Computed values

With LC-ωPBE-D3(BJ)/SMD//B3LYP-D4 with no outer waters, we obtain for Cl⁻ binding to [Rh(H₂O)₆]³⁺ in water to give [RhCl(H₂O)₅]²⁺ and H₂O (remark: the same calculation in ωB97M-V/SMD missed its lab check; the method's mean absolute error on like measurements is 8.8 log units) a log10 of the association constant at 25 °C of 16.8.